Compound	Method	Remark	Result
α-Pt2Si(101) contact on hexagonal MnTe(0001)	r2SCAN+rVV10 with HSE06 band edges	this method failed a lab check: a barrier's change between two metals on one substrate	Φ_Bn 0.98 eV; Φ_Bp 0.08 eV
L12 HfIr3(110) contact on tetragonal ZnGeAs2(110)	r2SCAN+rVV10 with HSE06 band edges	this method failed a lab check: a barrier's change between two metals on one substrate	Φ_Bn 0.75 eV; Φ_Bp 0.27 eV
CuGa2/3C-SiC(001) metal-semiconductor junction	r2SCAN with HSE06 band edges	this method failed its lab check	Φ_Bn -0.01 eV; Φ_Bp 2.23 eV
Au3Zn/6H-SiC(0001) metal-semiconductor junction	r2SCAN with HSE06 band edges	this method failed its lab check	Φ_Bn 1.45 eV; Φ_Bp 1.46 eV
V2B3 on Si(111)	r2SCAN with HSE06 band edges	this method failed its lab check	Φ_Bn 0.62 eV; Φ_Bp 0.50 eV
fcc Ni(100) contact on tetragonal BaWO4(001)	r2SCAN+rVV10 with HSE06 band edges	this method failed a lab check: a barrier's change between two metals on one substrate	Φ_Bn 1.70 eV; Φ_Bp 4.51 eV
tetragonal Ni2B(101) contact on cubic BaO(100)	r2SCAN+rVV10 with HSE06 band edges	this method failed a lab check: a barrier's change between two metals on one substrate	Φ_Bn 1.14 eV; Φ_Bp 2.08 eV
arsenene monolayer on a RuO2(110) electrode	r2SCAN+rVV10 with HSE06 band edges	this method failed a lab check: a barrier's change between two contacts, against spectra	Φ_Bn 0.475 eV; Φ_Bp 1.63 eV
Cu3Au(111) on MgO(001) (rock salt structure)	r2SCAN+rVV10 with HSE06 band edges	-	Φ_Bn 4.07 eV
IrTe2/6H-SiC(000-1) metal-semiconductor junction	r2SCAN with HSE06 band edges	this method failed its lab check	Φ_Bn 1.78 eV; Φ_Bp 1.13 eV
R-3m SrSn2As2(0001) on Pnma SrTa2O6(101)	r2SCAN+rVV10 with HSE06 band edges	this method failed a lab check: a barrier's change between two metals on one substrate	Φ_Bn 0.94 eV; Φ_Bp 3.86 eV
NiAl/GaN(000-1) metal-semiconductor junction	r2SCAN with HSE06 band edges	this method failed its lab check	Φ_Bn 0.38 eV; Φ_Bp 2.77 eV
PdZn/ZnO(10-10) metal-semiconductor junction	r2SCAN with HSE06 band edges	this method failed its lab check	Φ_Bn 0.24 eV; Φ_Bp 2.26 eV
Zn(0001)/rock salt-type CaO(001) interface	r2SCAN+rVV10 with HSE06 band edges	-	Φ_Bn 2.74 eV
film of Ga2Ti2O7 on MoSe2 monolayer	r2SCAN with hybrid band edges	a learned potential made the glass; this method failed its lab check	electron tunneling barrier 0.623 eV; hole tunneling barrier 2.94 eV
CaGe2/F-terminated diamond(110) metal-semiconductor junction	r2SCAN with HSE06 band edges	this method failed its lab check	Φ_Bn 2.36 eV; Φ_Bp 2.94 eV